DFT results

Compound & Symmetry & Method & Bulk modulus [GPa] \\
\hline
VNb$_2$ & I4/mmm & PET-OMAD-S (machine-learned potential) & 150 \\
V$_6$B$_3$C & Amm2 & MACE-MPA-0 (machine-learned potential) & 294 \\
CaMgTe2 & R-3m & DFT-r2SCAN & 45 \\
WTi3Si4 & Pmm2 & PET-OMat-S (machine-learned potential) & 155 \\